Calculated properties

formula; case; method; remark; result
gas-phase abstraction Pt(CH3)2(cod) + Br → Pt(CH2)(CH3)(cod) + HBr; cod: 1,5-cyclooctadiene; transition-state theory with Eckart tunneling on r2SCAN-D4//ωB97X-D3(BJ); not checked against measurements; "log10 of the rate constant in cm³ molecule⁻¹ s⁻¹ (100 °C, high-pressure limit) -10.7; log10 of the rate constant in cm³ molecule⁻¹ s⁻¹ (200 °C, high-pressure limit) -10.6; log10 of the rate constant in cm³ molecule⁻¹ s⁻¹ (300 °C, high-pressure limit) -10.7; log10 of the rate constant in cm³ molecule⁻¹ s⁻¹ (400 °C, high-pressure limit) -10.8"
the gas-phase protolysis Ru(acac)3 + HI → Ru(acac)2I + Hacac; Hacac: acetylacetone (enol), acac: acetylacetonate; transition-state theory with Eckart tunneling on PW6B95-D3(BJ)//ωB97X-D3(BJ); the same calculation in ωB97M-V missed its lab check on rates; "log10 of the rate constant in cm³ molecule⁻¹ s⁻¹ (100 °C, high-pressure limit) -22.2; log10 of the rate constant in cm³ molecule⁻¹ s⁻¹ (200 °C, high-pressure limit) -20.6; log10 of the rate constant in cm³ molecule⁻¹ s⁻¹ (300 °C, high-pressure limit) -19.5; log10 of the rate constant in cm³ molecule⁻¹ s⁻¹ (400 °C, high-pressure limit) -18.7"
the gas-phase ligand exchange Pt(CH2CHCH2)2 + AlH3 → PtH(CH2CHCH2) + AlH2(CH2CHCH2); -; transition-state theory with Eckart tunneling on CCSD(T)//ωB97X-D3(BJ); "not checked against measurements; in ωB97M-V at 300 °C it's limited by the products' separation, so only an upper bound; a lower saddle may exist; overstated, as the saddle lies below the reactants; the pair may be trapped as a complex; its basis overbinds saddles with such heavy atoms, so the barrier is probably too low"; "log10 of the rate constant in cm³ molecule⁻¹ s⁻¹ (100 °C, high-pressure limit) -20.0; log10 of the rate constant in cm³ molecule⁻¹ s⁻¹ (200 °C, high-pressure limit) -17.1; log10 of the rate constant in cm³ molecule⁻¹ s⁻¹ (300 °C, high-pressure limit) -15.2; log10 of the rate constant in cm³ molecule⁻¹ s⁻¹ (400 °C, high-pressure limit) -13.9"
the gas-phase ligand exchange SiH2I2 + TiCl4 → SiHClI2 + TiHCl3; -; transition-state theory with Eckart tunneling on r2SCAN-D4//ωB97X-D3(BJ); "not checked against measurements; part of the path wasn't followed, so the barrier may be higher"; "log10 of the rate constant in cm³ molecule⁻¹ s⁻¹ (100 °C, high-pressure limit) -29.5; log10 of the rate constant in cm³ molecule⁻¹ s⁻¹ (200 °C, high-pressure limit) -26.4; log10 of the rate constant in cm³ molecule⁻¹ s⁻¹ (300 °C, high-pressure limit) -24.5; log10 of the rate constant in cm³ molecule⁻¹ s⁻¹ (400 °C, high-pressure limit) -23.1"
B(CH2)(CH3)2 + HBr abstraction channel of the gas-phase Br + B(CH3)3 reaction; -; transition-state theory with Eckart tunneling on ωB97M-V//ωB97X-D3(BJ); -; "log10 of the rate constant in cm³ molecule⁻¹ s⁻¹ (100 °C, high-pressure limit) -17.1; log10 of the rate constant in cm³ molecule⁻¹ s⁻¹ (200 °C, high-pressure limit) -15.9; log10 of the rate constant in cm³ molecule⁻¹ s⁻¹ (300 °C, high-pressure limit) -15.0; log10 of the rate constant in cm³ molecule⁻¹ s⁻¹ (400 °C, high-pressure limit) -14.4"
the gas-phase protolysis AlH(CH3)2 + HN(CH3)2 → Al(N(CH3)2)(CH3)2 + H2; -; transition-state theory with Eckart tunneling on PBE0-D3(BJ)//ωB97X-D3(BJ); the same calculation in ωB97M-V missed its lab check on rates; "log10 of the rate constant in cm³ molecule⁻¹ s⁻¹ (100 °C, high-pressure limit) -13.0; log10 of the rate constant in cm³ molecule⁻¹ s⁻¹ (200 °C, high-pressure limit) -13.4; log10 of the rate constant in cm³ molecule⁻¹ s⁻¹ (300 °C, high-pressure limit) -13.5; log10 of the rate constant in cm³ molecule⁻¹ s⁻¹ (400 °C, high-pressure limit) -13.6"
gas-phase ligand exchange Cu(dmap)2 + SiH2Cl2 → CuH(dmap) + SiHCl2OCH(CH2N(CH3)2)(CH3); dmap: 1-dimethylamino-2-propoxide; transition-state theory with Eckart tunneling on PW6B95-D3(BJ)//ωB97X-D3(BJ); "not checked against measurements; overstated, as the saddle lies below the reactants"; "log10 of the rate constant in cm³ molecule⁻¹ s⁻¹ (100 °C, high-pressure limit) -10.7; log10 of the rate constant in cm³ molecule⁻¹ s⁻¹ (200 °C, high-pressure limit) -11.6; log10 of the rate constant in cm³ molecule⁻¹ s⁻¹ (300 °C, high-pressure limit) -12.5; log10 of the rate constant in cm³ molecule⁻¹ s⁻¹ (400 °C, high-pressure limit) -13.1"
vapor-phase conversion of Co(CH2CHCH2)(CO)3 and SiH2I2 into CoI(CO)3 and SiH2ICH2CHCH2 by exchange of ligands; -; transition-state theory with Eckart tunneling on r2SCAN-D4//ωB97X-D3(BJ); "not checked against measurements; needs a change of spin, so may be far slower; another path, which needs no crossing of spins, may set the rate"; "log10 of the rate constant in cm³ molecule⁻¹ s⁻¹ (100 °C, triplet path, high-pressure limit) -38.3; log10 of the rate constant in cm³ molecule⁻¹ s⁻¹ (200 °C, triplet path, high-pressure limit) -33.2; log10 of the rate constant in cm³ molecule⁻¹ s⁻¹ (300 °C, triplet path, high-pressure limit) -29.8; log10 of the rate constant in cm³ molecule⁻¹ s⁻¹ (400 °C, triplet path, high-pressure limit) -27.4"
gas-phase protolysis Ni(EtCp)2 + HI → Ni(EtCp)I + EtCpH; EtCpH: 1-ethylcyclopentadiene; transition-state theory with Eckart tunneling on PW6B95-D3(BJ)//ωB97X-D3(BJ); the same calculation in ωB97M-V missed its lab check on rates; "log10 of the rate constant in cm³ molecule⁻¹ s⁻¹ (100 °C, high-pressure limit) -20.2; log10 of the rate constant in cm³ molecule⁻¹ s⁻¹ (200 °C, high-pressure limit) -19.0; log10 of the rate constant in cm³ molecule⁻¹ s⁻¹ (300 °C, high-pressure limit) -18.1; log10 of the rate constant in cm³ molecule⁻¹ s⁻¹ (400 °C, high-pressure limit) -17.4"
vapor-phase conversion of MoO(CH3)2Cl2 and Al(CH3)3 into MoO(CH3)3Cl and Al(CH3)2Cl by exchange of ligands; -; transition-state theory with Eckart tunneling on PW6B95-D3(BJ)//ωB97X-D3(BJ) (ωB97X-V for some structures); "not checked against measurements; overstated, as the saddle lies below the reactants"; "log10 of the rate constant in cm³ molecule⁻¹ s⁻¹ (100 °C, high-pressure limit) -12.3; log10 of the rate constant in cm³ molecule⁻¹ s⁻¹ (200 °C, high-pressure limit) -13.0; log10 of the rate constant in cm³ molecule⁻¹ s⁻¹ (300 °C, high-pressure limit) -13.5; log10 of the rate constant in cm³ molecule⁻¹ s⁻¹ (400 °C, high-pressure limit) -13.8"
oxidative insertion of Ru(dmbd)(CO)2 into H2S affording RuH(dmbd)(SH)(CO)2 in the gas phase; dmbd: 2,3-dimethylbutadiene; transition-state theory with Eckart tunneling on PBE0-D3(BJ)//ωB97X-D3(BJ); "the same calculation in ωB97M-V missed its lab check on rates; overstated, as the saddle lies below the reactants; may be far slower at low pressure"; "log10 of the rate constant in cm³ molecule⁻¹ s⁻¹ (100 °C, high-pressure limit) -9.7; log10 of the rate constant in cm³ molecule⁻¹ s⁻¹ (200 °C, high-pressure limit) -10.5; log10 of the rate constant in cm³ molecule⁻¹ s⁻¹ (300 °C, high-pressure limit) -11.0; log10 of the rate constant in cm³ molecule⁻¹ s⁻¹ (400 °C, high-pressure limit) -11.4"
gas-phase Ir(hfac)(CO)2 + NH3 oxidative addition yielding IrH(hfac)(NH2)(CO)2; hfac: hexafluoroacetylacetonate; transition-state theory with Eckart tunneling on PW6B95-D3(BJ)//ωB97X-D3(BJ); "the same calculation in ωB97M-V missed its lab check on rates; may be far slower at low pressure"; "log10 of the rate constant in cm³ molecule⁻¹ s⁻¹ (100 °C, high-pressure limit) -33.4; log10 of the rate constant in cm³ molecule⁻¹ s⁻¹ (200 °C, high-pressure limit) -29.1; log10 of the rate constant in cm³ molecule⁻¹ s⁻¹ (300 °C, high-pressure limit) -26.3; log10 of the rate constant in cm³ molecule⁻¹ s⁻¹ (400 °C, high-pressure limit) -24.3"
gas-phase oxidative addition of HF to Ru(CO)3 to form RuHF(CO)3; -; transition-state theory with Eckart tunneling on ωB97M-V//ωB97X-D3(BJ); "this method missed its lab check on rates; overstated, as the saddle lies below the reactants; may be far slower at low pressure"; "log10 of the rate constant in cm³ molecule⁻¹ s⁻¹ (100 °C, high-pressure limit) -11.5; log10 of the rate constant in cm³ molecule⁻¹ s⁻¹ (200 °C, high-pressure limit) -11.9; log10 of the rate constant in cm³ molecule⁻¹ s⁻¹ (300 °C, high-pressure limit) -12.1; log10 of the rate constant in cm³ molecule⁻¹ s⁻¹ (400 °C, high-pressure limit) -12.2"
the gas-phase silylation Co(CH2CHCH2)(CO)3 + Si2Cl6 → Co(SiCl3)(CO)3 + SiCl3CH2CHCH2; -; transition-state theory with Eckart tunneling on r2SCAN-D4//ωB97X-D3(BJ); "not checked against measurements; part of the path wasn't followed, so the barrier may be higher"; "log10 of the rate constant in cm³ molecule⁻¹ s⁻¹ (100 °C, high-pressure limit) -45.8; log10 of the rate constant in cm³ molecule⁻¹ s⁻¹ (200 °C, high-pressure limit) -39.6; log10 of the rate constant in cm³ molecule⁻¹ s⁻¹ (300 °C, high-pressure limit) -35.4; log10 of the rate constant in cm³ molecule⁻¹ s⁻¹ (400 °C, high-pressure limit) -32.5"
vapor-phase conversion of WOF4 and SiH(CH3)3 into WH(O)F3 and SiF(CH3)3 by exchange of ligands; -; transition-state theory with Eckart tunneling on PW6B95-D3(BJ)//ωB97X-D3(BJ); not checked against measurements; "log10 of the rate constant in cm³ molecule⁻¹ s⁻¹ (100 °C, high-pressure limit) -22.4; log10 of the rate constant in cm³ molecule⁻¹ s⁻¹ (200 °C, high-pressure limit) -20.8; log10 of the rate constant in cm³ molecule⁻¹ s⁻¹ (300 °C, high-pressure limit) -19.7; log10 of the rate constant in cm³ molecule⁻¹ s⁻¹ (400 °C, high-pressure limit) -19.0"
protolysis reaction Co(CH2CHCH2)(CO)3(g) + (CH3)2NNH2(g) → Co(CH3N(CH3)NH)(CO)3(g) + CH3CHCH2(g); -; transition-state theory with Eckart tunneling on r2SCAN-D4//ωB97X-D3(BJ); the same calculation in ωB97M-V missed its lab check on rates; "log10 of the rate constant in cm³ molecule⁻¹ s⁻¹ (100 °C, high-pressure limit) -26.0; log10 of the rate constant in cm³ molecule⁻¹ s⁻¹ (200 °C, high-pressure limit) -24.0; log10 of the rate constant in cm³ molecule⁻¹ s⁻¹ (300 °C, high-pressure limit) -22.6; log10 of the rate constant in cm³ molecule⁻¹ s⁻¹ (400 °C, high-pressure limit) -21.6"